Simulation summary

Within PBE+D3(BJ), indium oxide bromide (space group Pmmn) (under uniaxial strain of +4.5% in the [010] direction, other dimensions fixed) is found to have a mean distance to the closest neighbouring atom of 2.382 angstrom, a shortest In–neighbor distance in the first coordination shell of 2.226 angstrom and a distance from In to its farthest first-shell neighbor of 2.248 angstrom.

Within DFT-PBE, Ge5 N8 Si1 (space group I-4) (under biaxial strain of -1.5% in the (001) plane) is found to have a mean in-plane stress σ_∥ (positive = tensile) of -3.792 GPa.

Within DFT-PBEsol, face-centered cubic metallic rhodium is found to have a mass density of 12.62 g/cc, a mean distance to the closest neighbouring atom of 2.675 angstrom, a unit-cell edge length a of 3.783 angstrom and an avg. NN distance at the Rh site (12 neighbors) of 2.675 angstrom. Measurements on Rh (Fm-3m) find a density of 12.44 g/cm³ (298 K) and a = 3.8 Å (fcc, 298 K).

Al7 Co1 Ti4 (space group Imm2) was studied in DFT-PBE, where its unit-cell edge length a equals 3.885 angstrom, its b-axis length equals 3.914 angstrom, its unit-cell edge length c equals 24.25 angstrom, its mass density equals 3.957 g/cc, its mean distance to the closest neighbouring atom equals 2.716 angstrom and its shortest Ti–neighbor distance in the first coordination shell equals 2.678 angstrom.

C3 Mo1 W2 (space group P-6m2) was studied in PET-OMat-S (machine-learned potential), where its lowest optical phonon frequency at Γ (imaginary shown as negative) equals 139.2 1/cm.

Pd5NiGe3 (space group Amm2) (-2.4% biaxial strain in the (001) plane) was studied in SevenNet-l3i5 (machine-learned potential), where its strain energy equals 6.746 meV atom⁻¹ and its mean in-plane stress σ_∥ (positive = tensile) equals -2.993 GPa.

Within SevenNet-l3i5 (machine-learned potential), Hf2Zr3CN4 (space group R-3m) is found to have a K_0 of 252 GPa.

Within PET-OMat-S (machine-learned potential), Mo2 Nb1 Ti1 (space group C2/m) (remark: without LO-TO splitting) is found to have a highest phonon wavenumber at q = 0 (without LO–TO splitting) of 246 1/cm.

Within SevenNet-0 (machine-learned potential), Cd1 Co2 Fe1 (space group Fm-3m) is found to have a lowest optical phonon frequency at Γ (imaginary shown as negative) of 134.6 1/cm.

NiAs-type chromium monoarsenide was studied in DFT (LDA) (remark: doubtful), where its average Fermi velocity equals 3.658 10⁵ m/s.

Li1 S1 Sc1 Te1 (space group Pmm2) was studied in DFT-PBEsol (remark: doubtful), where its G_VRH equals 31.11 GPa, its aggregate Young's modulus Y (VRH) equals 78.49 GPa, its Voigt-Reuss-Hill Poisson ratio ν_VRH equals 0.261, its longitudinal sound speed in the polycrystalline material equals 4.876 km s⁻¹, its polycrystalline shear wave velocity equals 2.771 km s⁻¹ and its Debye temperature from elastic wave velocities equals 328.9 K.

Ba4 Hf3 O10 S2 Zr1 (space group P4mm) (under biaxial strain of +2% in the (001) plane, other dimensions fixed) was studied in HSE06@PBE, where its calculated energy gap equals 3.59 eV.

Within DFT-PBEsol, Ni1 Pd1 Si2 (space group Pmn21) (+1.2% uniaxial deformation along [010]) is found to have a density of states within about 0.2 eV of the Fermi energy of 0.256 states/eV per atom, a strain energy of 1.118 meV atom⁻¹ and a σ_uniaxial (tensile > 0) of 2.124 GPa.

Se1 Sn1 Te1 Zn1 (space group Pm) was studied in PET-OMat-S (machine-learned potential), where its lowest optical phonon frequency at Γ (imaginary shown as negative) equals 37.10 1/cm.

ScGaN2 (space group P3m1) was studied in DFT-PBE, where its mean clamped-ion dielectric constant equals 6.500.

Ba1 S2 Sn1 (space group P21/c) (+1% uniaxial deformation along [010]) was studied in DFT-r2SCAN, where its distance from Ba to its farthest first-shell neighbor equals 3.229 angstrom and its mean transverse strain ε_trans equals -0.156 %.

Within CHGNet 0.3.0 (machine-learned potential), Ru3Ir (space group Imm2) (+0.8% biaxial strain in the (100) plane) is found to have a strain energy of 1.802 meV atom⁻¹ and a mean in-plane stress σ_∥ (positive = tensile) of 2.401 GPa.

O5 Sn1 W1 (space group I4mm) was studied in MACE-MPA-0 (machine-learned potential), where its V/N equals 19.4 A^3/atom.

Within DFT-PBEsol, γ-Nb4N3 (space group I4/mmm) is found to have a V/N of 11.6 A^3/atom.

Al2 Ga1 N3 (space group Cmc21) was studied in DFT-PBEsol (remark: without LO-TO splitting), where its highest phonon wavenumber at q = 0 (without LO–TO splitting) equals 785 1/cm.

Within Stillinger-Weber (force field), CdHgSeTe (space group P3m1) (-1.5% uniaxial strain along [0001], other dimensions held) is found to have a lowest optical phonon frequency at Γ (imaginary shown as negative) of 52.24 1/cm.

Within GW (G0W0@PBE), Ga1 In1 P2 (space group P3m1) (under biaxial strain of -4.5% in the (0001) plane, other dimensions fixed) is found to have a calculated energy gap of 1.48 eV. In the lab, unstrained Ga0.5In0.5P (alloy, F-43m) shows a band gap of 1.92 eV (298 K, totally disordered alloy, near 1:1 Ga:In).

Within PET-OMAD-S (machine-learned potential), YSc6InN8 (space group C2/m) (+1.5% biaxial strain in the (001) plane) is found to have a V/N of 12.0 A^3/atom.

A sheet of CuBr was studied in DFT-r2SCAN, where its average in-plane Young's modulus of the sheet equals 26.33 N/m.

alpha-Si3N4 (space group P31c) (+1% biaxial strain in the (11-20) plane) was studied in DFT-PBEsol, where its strain component in the direction normal to (11-20) equals -0.661 %.

A freestanding sheet of In2 S1 Se1 was studied in DFT-PBEsol (remark: doubtful), where its E_vac − E_VBM equals 6.28 eV.

Within DFT-PBE, chalcopyrite zinc silicon diarsenide is found to have a unit-cell edge length a of 5.675 angstrom, a unit-cell edge length c of 11.06 angstrom, a mass density of 4.538 g/cc and a mean distance to the closest neighbouring atom of 2.416 angstrom. Experimentally, ZnSiAs2 (I-42d) has a = 5.606, c = 10.886 Å (chalcopyrite, 298 K) and a density of 4.7 g/cm³ (chalcopyrite).

Within DFT-PBE, Hg2Zn6S7Se (space group P3m1) (-2% biaxial strain in the (11-20) plane) is found to have a calculated minimum direct band gap of 0.824 eV.

Within DFT-PBE, Ga2 In1 O6 Y1 (space group Cm) is found to have a mass density of 5.705 g/cc, a mean distance to the closest neighbouring atom of 1.969 angstrom, a unit-cell edge length a of 12.39 angstrom, a b-axis length of 3.379 angstrom, a unit-cell edge length c of 6.148 angstrom and a β angle of the conventional unit cell of 96.95 deg.

BST 50/50 (space group Cm) (under biaxial strain of -1.5% in the (001) plane) was studied in DFT-PBE, where its m_e* equals 0.66 m₀.

Within DFT-PBEsol, Ge3 Ni1 Pt5 Si1 (space group Amm2) (-1% uniaxial deformation along [100]) is found to have a distance from Ge to its farthest first-shell neighbor of 2.645 angstrom and a mean transverse strain ε_trans of 0.440 %.

Ga2 Ge2 Te5 (space group P-3m1) was studied in rVV10, where its unit-cell edge length a equals 4.198 angstrom, its unit-cell edge length c equals 16.84 angstrom, its mass density equals 5.961 g/cc, its mean distance to the closest neighbouring atom equals 2.884 angstrom, its shortest Ge–neighbor distance in the first coordination shell equals 2.945 angstrom and its distance from Ge to its farthest first-shell neighbor equals 3.036 angstrom.